Simulation summary

Measurements on unstrained TeZn (phase not stated) find a band gap of 2.25 eV (direct, mainly room-temperature values). Within QSGW, TeZn (P6_422, #181) (under biaxial strain of -3.6% in the (11-20) plane) is found to have a computed band gap of 1.6 eV.
C6H14Se5 (C2, #5) (pressurized to 3 GPa) was studied in HSE06+D3, where its ρ_calc equals 2.955 g/cm3, its mean nearest-neighbour distance equals 1.258 Å and its mean first-shell distance at the Se site equals 1.472 Å.